According to r²SCAN, Na<sub>2</sub>KB<sub>3</sub>O<sub>6</sub> in P2<sub>1</sub>/c (remark: without LO-TO splitting) has a highest phonon wavenumber at q = 0 (without LO–TO splitting) of 1574 cm⁻¹.